First-principles data

monoclinic Rb₂AgF₃ (C2/c); r2SCAN shifted to the HSE06 gap; RI (long-wavelength limit) 1.52; electronic part of the relative permittivity (εel) 2.30; optical constant n at 589 nm 1.53; optical birefringence (λ → ∞) 0.025; Δn(589 nm) 0.030; Abbe number 48
triclinic KAlAs₂O₇ (P1̄); r²SCAN; C44 46.2 GPa; C55 37.9 GPa; C66 46.0 GPa; C14 2.2 GPa; C15 4.7 GPa; C16 2.7 GPa
orthorhombic CsNa₃P₄O₁₂·4H₂O (Imm2); r²SCAN; energy separation ΔE to the next valence band 0.07 eV
cubic EuPd₃ (Pm3̄m); r²SCAN; average Bader charge of Eu 1.39 e; average Bader charge of Pd -0.46 e